## MgCuSb (space group P6₃mc)
MS0 results
density of states within about 0.2 eV of the Fermi energy: 0.144 states/eV per atom

## Pd₅Se₄ (space group P2₁/c), (010) slab, 9.2 Å thin film
vdW-DF2 results
density of states within about 0.2 eV of the Fermi energy: 0.592 states/eV per atom

## Hg₂Zn₃S₄Se (space group I4̄m2), neutral Zn-on-Hg antisite (ZnHg), supercell size: 30 atoms, reference: pure elements
PET-OMat-S (machine-learned potential) results
E_form: -1.3 eV

## WSnS2Se2, Te substituting for Se (2-fold site) in a sheet, 12.5% Te
r2SCAN meta-GGA results
remark: doubtful
WF: 5.8 eV

## Ba₂NiO₄ (space group I4/mmm), (001) slab, 19.3 Å thin film
DFT-LDA results
remark: doubtful: it includes the strain energy of another functional's geometry
E_surf: 0.4 J m⁻²

## HfNbO₄ (space group P4̄2₁m), neutral Hf vacancy defect (VHf), supercell size: 24 atoms, reference: pure elements
r2SCAN meta-GGA results
remark: doubtful
E_form: 3.2 eV

## Pd9Au2Zn (space group P4/mmm), Pt substituting for Pd (site 2 of 4), 1 in 36
HISS results
density of states within about 0.4 eV of the Fermi energy: 0.642 states/eV per atom

## MgZrRhZn (space group F4̄3m), (110) slab, 6.8 Å thin film
MACE-MPA-0 (machine-learned potential) results
E_surf: 1.3 J m⁻²

## Hf₂ZrTiS₈ (space group P3m1), neutral S vacancy defect (VS) (site 1 of 8), 36-site supercell
r2SCAN+rVV10 results
remark: doubtful: the moment doesn't fit the electron count, so bands are partly filled on this k-mesh
computed largest eigenvalue gap in the neighborhood of the Fermi level: 0.319 eV
computed HOMO-LUMO gap: 0.000 eV

## Ca₄N₂BrI (space group R3̄m), (112̄0) slab, 9.3 Å thin film
HISS+SOC results
ionisation energy: 4.1 eV

## La₂Pt₂SbP (space group P3m1), neutral Sb-on-P antisite (SbP), 24-site supercell
r2SCAN meta-GGA results
density of states within about 0.4 eV of the Fermi energy: 0.342 states/eV per atom

## EuHgPb (space group P6₃mc), (101̄0) slab, 12.9 Å thin film
DFT (PBEsol) results
E_surf: 0.9 J m⁻²

## CaSc₄Ni₅ (space group P4/mmm), (101) slab, 12.4 Å thin film
r2SCAN meta-GGA results
WF: 3.5 eV

## Ta2MoWN2 (space group P4mm)
WC results
density of states within about 0.4 eV of the Fermi energy: 0.236 states/eV per atom

## Pt₄Ni₃Ga (space group I4/mmm), (100) slab, 5.8 Å thin film
r2SCAN meta-GGA results
remark: doubtful
WF: 5.1 eV

## wurtzite CdO, (101̄0) slab, 12.6 Å thin film
HISS results
EA: 4.7 eV